First-principles data

DD-r2SCANH with spin-orbit coupling gives ClO<sub>2</sub>SbSr (space group Cmcm) an E<sub>g</sub>^dir − E<sub>g</sub> (DD-r2SCANH) of 0.08 eV.
DD-r2SCANH with spin-orbit coupling predicts that stannite-type Cu<sub>2</sub>GeHgS<sub>4</sub> has an E<sub>g</sub>^dir − E<sub>g</sub> (DD-r2SCANH) of 0.00 eV.